Calculated properties

With rev-vdW-DF2, we obtain for the surface reaction NH_ads → H_ads + N_ads on the Si termination of IrSi(011) (cell parameters b < a < c) (remark: not checked against measurements) a reaction energy (each species adsorbed separately) of 0.69 eV. With PBEsol on HSE06 geometries, we obtain for a P-for-Si substitution complexed with an O interstitial in alpha-quartz SiO2 in P3221, no. 154 (charge 0, spin 1/2, about C2 symmetry, nucleus: P with 5 O at 1.57 to 1.65 Å, part of the defect, 1.57 Å from the atom with the most spin) a net spin on the atom (in its Voronoi cell) of -0.019 electrons. With r2SCAN + transition-state theory with a kT/h prefactor, we obtain for the •Ga≡N3 defect near the interface of SiO2 on polar-face Al0.25Ga0.75N (0.6 Å into the Al0.25Ga0.75N from interface 1, the metal face, (0001), of Al0.25Ga0.75N against SiO2, total charge +1, reaction: Ga-H + H on an anion → bare Ga + H2) (remark: one path at one site in one model; not checked against measurements) a log10 of the zero-point-corrected reverse rate per second (at 125 °C) of 10.4 and a log10 of the zero-point-corrected reverse rate per second (at 400 °C) of 11.7. Calculations on an isolated pair of neutral Ga and Ta atoms (lowest electronic state found, relative to the separate atoms) with scalar-relativistic Hartree-Fock (remark: not checked against measurements; lacks spin-orbit coupling, which matters here) yield an interaction energy (1.6 Å apart) of 14.61 eV, an interaction energy (1.8 Å apart) of 6.236 eV, an interaction energy (2 Å apart) of 2.121 eV, an interaction energy (2.2 Å apart) of 0.211 eV and an interaction energy (2.4 Å apart) of -0.507 eV. Calculations on a Ge-for-Ce substitution in fluorite CeO2 with r2SCAN with HSE06 band edges (remark: such peaks were too low in GaN) yield an emission peak if radiative (electron capture at charge +3) of 1.98 eV. With r2SCAN+rVV10, we obtain for scandium-doped Hf0.5Zr0.5O2, antipolar orthorhombic phase (Pbca), 6.25% of cation sites doped, 1.56% of oxygen sites vacant as compensation (clamped to the polar phase's (001) plane at -1% biaxial strain, in its own lowest orientation, one quasi-random Hf15Zr15Sc2O63 cell) (remark: not checked against measurements) a shortest edge of the pseudocubic cell of 4.990 Å, a middle edge of the pseudocubic cell of 5.100 Å and a longest edge of the pseudocubic cell of 5.189 Å. With r2SCAN-D4/SMD//B3LYP-D4, we obtain for aqueous Si-N acid hydrolysis of Si(NH2)2F-NHSiH3 (SiN cluster model) with H3O⁺ (1 further explicit water, etchant at 1 mol/L, associative path) (remark: this method missed its lab check; probably overstates the barrier, as another protonated group would leave first; with so few waters the separated reactants lie too high, so the etchant seems too reactive; ωB97M-V's Si-N barriers are far below those from measured etch rates) a Gibbs energy barrier at 25 °C (largest rise from the reactants or any minimum reached first) of 66.1 kJ/mol and a log10 of the Eyring rate per bond in s⁻¹ (25 °C, 1 mol/L of etchant) of 1.2. Calculations on an O atom (in C3CoNO4; bonded to C; one of 3 alike) of reacted Co(CO)3(NO) (inserted into a surface Si-Si bond) on silicon (100) surface in the 2×1 reconstruction with one hydrogen atom bonded to each dimer atom (coverage 0.85 per nm²) with HSE06 ΔSCF on r2SCAN+rVV10 geometries (remark: its lab check passed, but had no case like this; other products may be lower; less sure, as electrons probably drifted into a level that the hole pulls down) yield a core-level O 1s binding energy (from the vacuum level of the adsorbate-free surface, calibrated to one measured line) of 538.33 eV. Calculations on the aqueous half-reaction [MoO2Cl2(H2O)2] + H⁺ + e⁻ ⇌ [MoOCl2(OH)(H2O)2] with ωB97M-V/SMD//B3LYP-D4 with no outer waters (remark: this method missed its lab check; the method's mean absolute error on like measurements is 0.49 V) yield a standard reduction potential vs SHE of 0.52 V. Calculations on CH2CHCHCO* on Rh(211) with detailed balance with unit sticking on RPBE//rev-vdW-DF2 (remark: the same calculation in rev-vdW-DF2 missed its lab check on binding energies) yield a log10 of the desorption rate constant in s⁻¹ (200 °C) of 2.3, a log10 of the desorption rate constant in s⁻¹ (300 °C) of 5.2 and a log10 of the desorption rate constant in s⁻¹ (400 °C) of 7.3. Calculations on an O atom (neighbours Zn at 1.98 Å (which has 3 O), In at 2.08 Å (6 O), In at 2.16 Å (6 O); 3.37 Å from the defect) at an O vacancy (charge 0; the missing O was bonded to 1 In and 2 Zn; nearest metals In at 1.8 Å, Zn at 1.8 Å, Zn at 2.2 Å, Zn at 2.8 Å and In at 3.4 Å) in a-In–Ga–Zn–O with cation ratio In:Ga:Zn = 1:1:2 with HSE06 on r2SCAN geometries (remark: such values missed their lab check; a learned potential made the glass) yield a quadrupole coupling C_Q of ¹⁷O of 3.31 MHz and a field-gradient asymmetry η of 0.78. With a collision-limit estimate on PBE0-D3(BJ), we obtain for the gas-phase reaction Ge(OH)3 → Ge(OH)2 + OH (remark: not checked against measurements) a log10 of an upper bound on the high-pressure rate constant in s⁻¹ (200 °C) of -5.8, a log10 of an upper bound on the high-pressure rate constant in s⁻¹ (300 °C) of -1.9 and a log10 of an upper bound on the high-pressure rate constant in s⁻¹ (400 °C) of 0.8. With B2GP-PLYP-D3(BJ)//ωB97X-D3(BJ), we obtain for the gas-phase dissociative ionization e⁻ + RuMeCl2 → RuMeCl + Cl⁺ + 2 e⁻ (remark: not checked against measurements; a ground state's spin is unsure) a thermochemical threshold energy at 0 K of 16.53 eV. Calculations on the reaction SiH2(SH)(g) + e⁻ → SiH(SH)⁻(g) + H(g) with r2SCAN-D4//ωB97X-D3(BJ) (remark: not checked against measurements) yield a thermochemical threshold energy at 0 K of 1.48 eV. With optB88-vdW//rev-vdW-DF2, we obtain for CH2C(CH2)N* on Si-terminated CoSi2(111) (remark: the same calculation in rev-vdW-DF2 missed its lab check) a formation energy (against CH4(g), NH3(g) and H2(g)) of 2.90 eV. With r2SCAN-D4//ωB97X-D3(BJ), we obtain for the gas-phase dissociative ionization e⁻ + IrCp(NH3) → IrCp + NH3⁺ + 2 e⁻ (remark: not checked against measurements) a thermochemical threshold energy at 0 K of 11.54 eV. With r2SCAN ΔSCF on r2SCAN+rVV10 geometries, we obtain for an O atom (in C9H24HfN3O3; bonded to 2 O, and to Hf of the surface) of the adsorbed product of the step O-Hf(NEtMe)3* + O3 → O-Hf(NEtMe)2(NMeCHMe-OOOH)* (earlier: Hf(NEtMe)4 binds at O-H and loses NEtMe as HNEtMe) on hydroxylated (-111) surface of monoclinic HfO2 with 2.3 terminal and 2.3 bridging OH groups per nm² (coverage 0.76 per nm²) (remark: not checked against measurements; the product may have lower forms) an initial-state part of the O 1s shift (relative to O bonded to 2 O in gaseous O3) of -3.55 eV. Calculations on thermal ALD of Mo on Mo(110) from MoH2(EtCp)2, then O3 (doses: 10 Pa for 2 s then 100 Pa for 10 s, with 5 s purges) with a mean-field microkinetic model on r2SCAN+rVV10//rev-vdW-DF2 (worse than guessing on published processes) (remark: this model missed its lab check; the precursor already loosens a ligand as it lands; the model has no sink for the precursor's carbon, so any that stays limits growth; saturation is unsure, as dense layers rebuild the surface; no growth of Mo, with solid MoO2 favoured; that may be false, as this functional puts deposition too far uphill) yield a net Mo growth per cycle (100 °C) of 0.00 atoms/nm², a net Mo growth per cycle (200 °C) of 0.00 atoms/nm², a net Mo growth per cycle (300 °C) of 0.00 atoms/nm² and a net Mo growth per cycle (400 °C) of 0.00 atoms/nm². With CCSD(T)//PBE0-D3(BJ), we obtain for the gas-phase reaction RhI3 → RhI2 + I (remark: not checked against measurements; a ground state's spin is unsure; a large T1 diagnostic; the program warned about an electronic state) a bond dissociation enthalpy at 298 K of 196.1 kJ/mol. With ωB97X-D3(BJ), we obtain for gaseous SeCl(OiPr)⁺ (doublet, cation of: chloro(isopropoxo)selenium) (remark: the ion is at best metastable) a Se-Cl distance of 2.082 Å, a Se-O distance of 1.682 Å and a Cl-Se-O angle of 106 degrees. Calculations on Ba3Sn5 in Cmcm (r2SCAN structure, axes b < a < c) with r2SCAN + spin-orbit coupling yield a ballistic conductance per area (across the (001) plane) of 0.184 ×10¹⁵ S/m², a ballistic conductance per area (across the (100) plane) of 0.155 ×10¹⁵ S/m², a ballistic conductance per area (across the (010) plane) of 0.182 ×10¹⁵ S/m², a ballistic conductance per area (across the (110) plane) of 0.178 ×10¹⁵ S/m², a ballistic conductance per area (across the (101) plane) of 0.171 ×10¹⁵ S/m² and a ballistic conductance per area (across the (011) plane) of 0.188 ×10¹⁵ S/m². With PBE0-D3(BJ)/SMD//B3LYP-D4, we obtain for the aqueous cleavage of the Si-H bond of SiH2(GeH3)-H (a cluster model of SiGe) by F⁻ (3 further explicit waters, etchant at 1 mol/L, associative path) (remark: this method missed its lab check) a Gibbs energy of the reactant complex relative to the separated reactants (25 °C) of 34.3 kJ/mol, a Gibbs energy of the first transition state relative to the separated reactants (Si-F forms, 25 °C) of 57.4 kJ/mol, a Gibbs energy of the intermediate relative to the separated reactants (adduct, 25 °C) of 48.3 kJ/mol, a Gibbs energy of the second transition state relative to the separated reactants (Si-H breaks and H transfer, 25 °C) of 108.7 kJ/mol and a Gibbs energy of the product complex relative to the separated reactants (25 °C) of -10.9 kJ/mol. Calculations on H2 on CH2CHCHCH2-precovered Ru(0001) (2.0 CH2CHCHCH2/nm²) (1.02 nm² cell) with RPBE//rev-vdW-DF2 (remark: the same calculation in rev-vdW-DF2 missed its lab check on clean surfaces; an adsorbed state may be short-lived) yield an adsorption energy (negative if bound) of -0.17 eV. Calculations on the reaction La-O + H2O → La-OH + H-O of one molecule with one La-O bond in LaAlO3 glass (at one 2.5 Å bond picked as typical, with the attacked La bonded to 8 O, and the leaving O to 1 Al and 3 La at angles of 92°, 98° and 104° to the bond) with r2SCAN+rVV10 (remark: not checked against measurements; a learned potential made the glass; other bonds change too; the search is unsure in glasses with a metal) yield an energy of the molecule beside the bond before it reacts (relative to the free gas and the empty glass) of -0.62 eV. With r2SCAN+rVV10, we obtain for ZrO2 in the tetragonal P42/nmc structure with Ca replacing 3.12% of the cations, charge-balanced by vacancies on 1.56% of the O sites (clamped to the polar phase's (111) plane at +1% biaxial strain, in its own lowest orientation, one quasi-random Zr31CaO63 cell) (remark: this method missed its lab check) an energy relative to the polar Pca21 film of 15.4 meV per formula unit. Calculations on the CHCHCHCC* → CHCHCH* + C2* reaction on silicon-terminated PtSi(011) (axes b < a < c) with harmonic transition-state theory on optB88-vdW//rev-vdW-DF2 (remark: the same calculation in rev-vdW-DF2 missed its lab check on barriers; the surface itself rearranges) yield a log10 of the forward rate constant in s⁻¹ (200 °C) of -7.3, a log10 of the forward rate constant in s⁻¹ (300 °C) of -3.6 and a log10 of the forward rate constant in s⁻¹ (400 °C) of -1.0. With LAK on r2SCAN geometries, we obtain for a Zn atom (bonded to 3 O and 1 H; to 3 O without the defect; 1.73 Å from the defect) at interstitial H (charge -1; as H on metal; nearest metals Ga at 1.7 Å, Zn at 1.7 Å, Zn at 3.4 Å, In at 3.6 Å and Zn at 3.6 Å) in low-density amorphous InGaZnO4 (4.75 g/cm³) (remark: such values missed their lab check; a learned potential made the glass; usually not the lowest form at this charge) a quadrupole coupling C_Q of ⁶⁷Zn of -30.0 MHz. With DFT-HSE06, we obtain for one F atom replacing one O atom in amorphous Ga-Zn oxide (Ga:Zn atomic ratio 1:5) (at an O site originally bonded to Ga at 1.80 Å, Ga at 1.82 Å, Zn at 1.96 Å, Fermi level at the conduction band minimum, against ½F2 and ½O2) (remark: a learned potential made the glass; not checked against measurements; one site in one model; the ion has left its site, so it's more like an interstitial near a neutral vacancy) a formation energy (charge -1) of 0.43 eV. With RPBE//rev-vdW-DF2, we obtain for the reaction H2* + Cl* → HCl* + H* on Si-terminated TaSi2(10-12) (remark: not checked against measurements) a reaction energy (each species adsorbed separately) of 0.69 eV. With HSE06-D3(BJ) on r2SCAN+rVV10 geometries, we obtain for a vdW heterobilayer with MoSe2 as the bottom layer and H-WSTe as the top layer (S-W-Te, S at the interface) in AbA CbC registry (sites lettered from the bottom, anions in capitals, strained to a common lattice) (remark: not checked against measurements) an electrostatic potential step (vacuum above minus below) of 1476.3 mV. With DFT-r2SCAN, we obtain for an In atom (bonded to 6 O; to 5 O without the defect; 3.04 Å from the defect) at an O vacancy (charge 0; the missing O was bonded to 3 In; nearest metals In at 1.8 Å, In at 1.8 Å, In at 3.0 Å, In at 3.2 Å and In at 3.5 Å) in amorphous In-Ga-Zn oxide (In:Ga:Zn = 10:1:1) (remark: not checked against measurements; a learned potential made the glass; with the core hole its sign may differ) an initial-state In 1s binding-energy shift (relative to its element's mean in the defect-free film) of 0.15 eV and an initial-state In 1s binding-energy shift (relative to the same atom without the defect) of 0.22 eV. With r2SCAN-D4//ωB97X-D3(BJ), we obtain for gaseous VS⁻ (triplet, anion of: vanadium monosulfide) (remark: a ground state's spin is unsure) an electronic energy of the quintet relative to the triplet of -0.09 eV.